Crystal & Space group & System & Method & Remark & Result \\
\hline
silicon-I & - & (Pt_{Si}–Te_{Si}) defect complex, charge +1, spin 1/2, about Cs symmetry, nucleus: Si with 4 Si at 2.34 to 2.36 Å, 5.92 Å from the atom with the most spin & DD-PBE0 on HSE06 geometries & - & net spin on the atom (in its Voronoi cell) 0.015 electrons \\
HZO & Pc & (Ga_{Hf}–Ti_{Hf}) defect complex, polar orthorhombic phase, Hf and Zr in alternate (001) planes, charge 0, spin 1/2, about C1 symmetry, nucleus: Zr with 7 O at 2.03 to 2.29 Å, 3.53 Å from the atom with the most spin & PBEsol on HSE06 geometries & a lower, rearranged state exists & net spin on the atom (in its Voronoi cell) -0.002 electrons \\
3C-SiC & F-43m & Ag on Si's site, 3C polytype, charge +1, spin 1, about C3v symmetry, nucleus: C with 4 Si at 1.88 to 1.89 Å, 2.91 Å from the atom with the most spin, mean of 6 alike & r2SCAN on HSE06 geometries & - & net spin on the atom (in its Voronoi cell) 0.042 electrons \\
baddeleyite-type hafnium oxide & - & (Ti_{Hf}–Li_{i}) defect complex, charge -1, spin 1, about C1 symmetry, nucleus: O with 3 Hf at 2.09 to 2.18 Å and 1 Ti at 2.19 Å, 2.19 Å from the atom with the most spin & r2SCAN on HSE06 geometries & - & net spin on the atom (in its Voronoi cell) 0.036 electrons \\
hafnium silicate & I4_1/amd & (P_{Si}–P_{Si}) defect complex, charge +1, spin 1/2, about C1 symmetry, nucleus: Hf with 8 O at 2.10 to 2.37 Å, 3.52 Å from the atom with the most spin & r2SCAN on HSE06 geometries & this charge is never the stable one & net spin on the atom (in its Voronoi cell) 0.011 electrons \\
cubic gallium arsenide & - & (Zn_{Ga}–V_{As}) defect complex, charge +1, spin 1/2, about Cs symmetry, nucleus: Ga with 4 As at 2.45 to 2.47 Å, 4.04 Å from the atom with the most spin & HSE06 & this charge is never the stable one & net spin on the atom (in its Voronoi cell) 0.018 electrons; net s spin on the atom (in its PAW sphere) 0.004 electrons; net p spin on the atom (in its PAW sphere) 0.009 electrons; net d spin on the atom (in its PAW sphere) 0.002 electrons \\
A-type lanthanum oxide & - & (Al_{La}–O_{i}) defect complex, charge +1, spin 1/2, about C1 symmetry, nucleus: La with 7 O at 2.34 to 2.82 Å, 5.02 Å from the atom with the most spin & PBEsol on HSE06 geometries & - & net spin on the atom (in its Voronoi cell) 0.003 electrons \\
wurtzite aluminum nitride & P6_3mc & (Sc_{Al}–V_{N}) defect complex, charge 0, spin 1/2, about Cs symmetry, nucleus: Sc with 4 N at 2.08 to 2.88 Å, part of the defect and with the most spin & DD-PBE0 on HSE06 geometries & - & net spin on the atom (in its Voronoi cell) 0.361 electrons \\
zinc-blende gallium phosphide & F-43m & (Zn_{Ga}–Zn_{Ga}) defect complex, charge -1, spin 1/2, about C2v symmetry, nucleus: P with 4 Ga at 2.36 to 2.38 Å, 7.7 Å from the atom with the most spin, mean of 2 alike & HSE06 & probably depends on the cell's size & net spin on the atom (in its Voronoi cell) 0.026 electrons; net s spin on the atom (in its PAW sphere) 0.001 electrons; net p spin on the atom (in its PAW sphere) 0.017 electrons \\
beta-silicon nitride & P6_3/m & Bi_{Si} defect, charge 0, spin 1/2, about Cs symmetry, nucleus: Si with 4 N at 1.67 to 1.75 Å, 1.67 Å from the atom with the most spin, mean of 2 alike & r2SCAN on HSE06 geometries & this charge is never the stable one & net spin on the atom (in its Voronoi cell) 0.004 electrons \\
cubic yttrium oxide & Ia-3 & (Al_{Y}–H_{i}) defect complex, charge +2, spin 1/2, on the Y site with 6 O at a mean 2.28 Å, about C1 symmetry, nucleus: Y with 6 O at 2.23 to 2.37 Å, 2.25 Å from the atom with the most spin & DD-PBE0 on HSE06 geometries & - & net spin on the atom (in its Voronoi cell) -0.012 electrons \\
C & Fd-3m & N on C's site next to S on C's site, charge +2, spin 1/2, about C3v symmetry, nucleus: C with 4 C at 1.52 to 1.55 Å, 2.3 Å from the atom with the most spin, mean of 3 alike & r2SCAN on HSE06 geometries & - & net spin on the atom (in its Voronoi cell) 0.010 electrons \\
monoclinic ZrO2 & P21/c & Al on Zr's site next to Cl on O's site, charge -1, spin 1/2, on the O site with 3 Zr at a mean 2.09 Å, about C1 symmetry, nucleus: Zr with 7 O at 2.05 to 2.30 Å, 3.29 Å from the atom with the most spin & DD-PBE0 on HSE06 geometries & - & net spin on the atom (in its Voronoi cell) 0.044 electrons \\
alpha-alumina & R-3c & (Hf_{Al}–Hf_{Al}) defect complex, charge 0, spin 1, about Ci symmetry, nucleus: Hf with 6 O at 2.05 to 2.17 Å, part of the defect and with the most spin, mean of 2 alike & PBEsol on HSE06 geometries & the ground state is unsure & net spin on the atom (in its Voronoi cell) 0.667 electrons \\
c-boron nitride & - & (Si_{B}–V_{B}) defect complex, charge 0, spin 1, about Cs symmetry, nucleus: Si with 4 N at 1.62 to 1.72 Å, part of the defect, 4.0 Å from the atom with the most spin & PBEsol on HSE06 geometries & - & net spin on the atom (in its Voronoi cell) 0.005 electrons \\
alpha-quartz SiO2 & P3221 & Hf on Si's site next to P on Si's site, charge 0, spin 1/2, about C1 symmetry, nucleus: P with 4 O at 1.58 to 1.73 Å, part of the defect and with the most spin & PBEsol on HSE06 geometries & this charge is never the stable one & net spin on the atom (in its Voronoi cell) 0.520 electrons \\
diamond-cubic germanium & Fd-3m & Hg_{Ge} defect, at the measured lattice, charge -1, spin 1/2, about Cs symmetry, nucleus: Ge with 4 Ge at 2.45 Å, 3.94 Å from the atom with the most spin, mean of 2 alike & PBEsol on HSE06 geometries & probably depends on the cell's size; sensitive to the k-mesh & net spin on the atom (in its Voronoi cell) 0.027 electrons \\